Calculated properties

Compound & Symmetry & System & Theory & Remark & Result \\
\hline
2H-tungsten diselenide & P6$_3$/mmc, no. 194 & substitutional P impurity at the W site & DD-RSH-CAM & a charge may not be stable; this method missed its lab check & max. stable charge state q 1 e; lowest stable charge state -1 e \\
originally unterminated anatase TiO$_2$(101) in which 7.8 oxygen atoms per nm² have each been exchanged for 2 fluorine & - & removal of one surface atom as TiF4(g), lateral cell area of 1.16 nm² & rev-vdW-DF2//r2SCAN+rVV10 & not checked against measurements; a rebuilt layer, which a real surface needn't reach; an upper bound & E$_{rem}$, lowest value among the sites found, any ligands sourced from the surface 1.06 eV \\
third transition state in the aqueous cleavage of the Si-Si bond of Si(OH)F2-SiH3 (a cluster model of silicon) by F⁻ & - & 3 further explicit waters, etchant at 1 mol/L, associative path; at this point: 2 H transfers & B3LYP-D4/C-PCM & - & distance between the central Si and the leaving Si 4.283 angstrom; magnitude of the imaginary wavenumber 237 cm^-1 \\
H in-diffusion saddle point for the Si termination of TaSi$_2$(10$\bar{1}$2) & - & H coverage 1.0 atoms/nm², between the most stable surface site and the most stable subsurface site up to 2.15 Å deep & rev-vdW-DF2 & - & maximum host-atom displacement 0.59 angstrom; strain energy in the host matrix 0.44 eV \\
gaseous ZrCl3(OPh) & - & name: trichloro(phenoxo)zirconium & ωB97M-V//ωB97X-D3(BJ) & - & carbon 2p content of the orbital vacated by vertical electron removal 81 %; oxygen 2p content of the orbital vacated by vertical electron removal 13 %; RMS radius of the vertically ionized orbital 2.1 angstrom \\
GeH4 adsorbed on bare monoclinic ZrO2(-111) & - & coverage 0.75 per nm², intact & r2SCAN+rVV10 & - & Q$_{Bader}$(adsorbate), net 0.03 e; ΔE$_{vac}$ on adsorption -0.29 eV \\
P42/nmc-phase HfO$_2$ whose cation sites are 12.5% Lu and whose O sites are 3.12% vacant, the vacancies compensating the dopant & - & fully relaxed, single Hf$_{28}$Lu$_4$O$_{62}$ SQS & DFT-r2SCAN & not checked against measurements; the tetragonal cell is distorted, and is tetragonal only on average & shortest edge length of the pseudo-cubic unit cell 5.117 angstrom; intermediate pseudo-cubic cell parameter 5.125 angstrom; pseudocubic long-axis length 5.130 angstrom \\
Si-doped polar orthorhombic Hf$_{0.5}$Zr$_{0.5}$O$_2$ (Pca2₁) with Si on 6.25% of cation sites & - & fully relaxed, single Hf$_{15}$Zr$_{15}$Si$_2$O$_{64}$ SQS & DFT (LDA) & not checked against measurements & cell length a 5.227 angstrom; lattice parameter b 4.979 angstrom; c-axis lattice constant 4.993 angstrom \\
decomposition of adsorbed SiHBr$_3$ to adsorbed SiBr$_3$ and adsorbed H on silicon-terminated TiSi(210) (indexed with b < c < a) & - & - & harmonic transition-state theory on optB88-vdW//rev-vdW-DF2 & the same calculation in rev-vdW-DF2 missed its lab check on barriers; it probably has a faster way to split & log10 k$_f$(200 °C) in s⁻¹ 12.7; log10 k$_f$(300 °C) in s⁻¹ 12.7; log10 k$_f$(400 °C) in s⁻¹ 12.7; log₁₀(k_−1/s⁻¹), reverse step, per site with θ = 1 for each reacting adsorbate, T = 300 °C 8.7; log10 of the reactive sticking probability at 300 °C 0.0 \\
gaseous Mn(EtCp) & - & name: (ethylcyclopentadienyl)manganese & binary-encounter-Bethe (BEB) theory on Hartree-Fock orbitals with an ωB97M-V threshold & not checked against measurements; Hartree-Fock's electronic state may differ from DFT's & electron-impact ionization rate constant (Maxwellian EEDF, T$_e$ = 2 eV) 1.7e-15 m³/s; electron-impact ionization rate constant (Maxwellian EEDF, T$_e$ = 3 eV) 8.2e-15 m³/s; electron-impact ionization rate constant (Maxwellian EEDF, T$_e$ = 5 eV) 3.7e-14 m³/s; electron-impact ionization rate constant (Maxwellian EEDF, T$_e$ = 10 eV) 1.5e-13 m³/s \\
gas-phase dissociative electron attachment e⁻ + In(OiPr)3 → In(OiPr)2⁻ + OiPr & - & - & r2SCAN-D4//ωB97X-D3(BJ) & not checked against measurements & thermochemical reaction threshold ΔE(0 K) 0.38 eV \\
MgIr$_3$Si$_7$ & R$\bar{3}$c, no. 167 & r2SCAN-relaxed structure & DFT-HSE06 & - & mean Fermi velocity v$_F$ 4.75 ×10⁵ m/s \\